{"compound": "Re₂SeTe₃", "space_group": "P-1, no. 2", "system": "neutral point defect Teᵢ, 36-atom simulation cell, with respect to the elemental phases", "method": "r2SCAN+rVV10", "E_form [eV]": 2.89}
{"compound": "MgLaSn", "space_group": "P4/nmm, no. 129", "system": "neutral point defect V_La, 24-atom simulation cell, with respect to the elemental phases", "method": "optB88-vdW", "remark": "doubtful: it includes the strain energy of another functional's geometry", "E_form [eV]": 2.11}
{"compound": "BaMg₁₁Zn", "space_group": "P-1, no. 2", "system": "neutral point defect Zn_Mg (next to 2 Ba, 9 Mg and 1 Zn), 26-atom simulation cell, with respect to the elemental phases", "method": "DFT-HSE06", "remark": "doubtful: it includes the strain energy of another functional's geometry", "E_form [eV]": -0.05}
{"compound": "Zr₄SiC₂", "space_group": "P2₁/m, no. 11", "system": "neutral point defect V_Zr (4-fold site), 28-atom simulation cell, with respect to the elemental phases", "method": "DFT-PBEsol", "E_form [eV]": 6.35}